First-principles data

the hydroxylated Al₂O₃(0001) facet (alpha phase, bridge-site OH at 15.3 per nm²) (1.37 nm² supercell) was studied in HSE06//r²SCAN+rVV10, where its valence-band maximum (VBM) of the upper half-slab on the absolute vacuum scale equals -6.50 eV and its lowest empty level of the top half of the slab, measured from vacuum equals -0.63 eV.
Within r²SCAN+rVV10, a rearranged form of fluorinated rutile TiO2(110), with terminal F and bridging F, after replacing 0.9 O per nm² by 2 F each (1.15 nm² supercell) (remark: sensitive to the slab's thickness) is found to have a valence-band maximum (VBM) of the upper half-slab on the absolute vacuum scale of -9.38 eV and a lowest empty level of the top half of the slab, measured from vacuum of -6.37 eV.
a rearranged surface-fluorinated m-ZrO₂(1̄11) slab bearing F, with a further 2 F substituted for each of 1.5 O atoms per nm² (1.33 nm² supercell) was studied in r²SCAN+rVV10 (remark: a rebuilt layer, which a real surface needn't reach), where its valence-band maximum (VBM) of the upper half-slab on the absolute vacuum scale equals -8.96 eV and its lowest empty level of the top half of the slab, measured from vacuum equals -4.14 eV.
Within HSE06//r²SCAN+rVV10, AlN(10-10), with one NH2 on each top Al and one H on each top N, after replacing 6.5 NH2 per nm² by Cl (0.93 nm² supercell) is found to have a valence-band maximum (VBM) of the upper half-slab on the absolute vacuum scale of -7.63 eV and a lowest empty level of the top half of the slab, measured from vacuum of -2.84 eV.